Compound	Space group	Functional	Result
orthorhombic BiPd₃Ca	Imma	r²SCAN	interband imaginary permittivity ε″ at 3 eV 9.8; interband imaginary permittivity ε″ at 5 eV 5.0
orthorhombic titanium(III) oxyfluoride	Pmmn	r2SCAN+U+rVV10	m_e*[010] 0.70 m₀; electron effective mass m_e* along the a direction 4.6 m₀